Calculated properties

## monoclinic titanium orthosilicate in C2
LAK results
computed minimum direct energy gap: 4.158 eV

## SnSi5C6 in P3m1
GFN1-xTB (tight binding) results
computed minimum direct energy gap: 2.664 eV